Computed values

| crystal | system | theory | remark | result |
|---|---|---|---|---|
| V_O complex with 2 N replacing 2 neighboring O, near the a-La2O3/a-SiO2 interface | in the amorphous La2O3, 1.8 Å away from interface 1 | r2SCAN | one site in one model; one charge is only metastable; the glass itself may hold the carrier; a lower electronic state wasn't relaxed; the defect moves or rebonds away from this site; includes a wider rearrangement of the stack; the same calculation in HSE06 missed its lab check | 0/-2 trap level above the valence band edge of amorphous La2O3 3.77 eV |
| O vacancy in the vicinity of the a-HfO2/a-La2O3 interface | a-HfO2 side, 2.2 Å from interface 2, site with 4 Hf nearest neighbors | TASK | one site in one model; a metastable level in HSE06; the defect moves or rebonds away from this site; not converged with the cell's size; a lower structure may be missing; the same calculation in HSE06 missed its lab check | +2/+1 trap level above the valence band edge of amorphous La2O3 3.24 eV |